DFT results

triclinic FeSiF6 [P-1, No. 2]; r2SCAN+U; mass density 3.59 g/cm3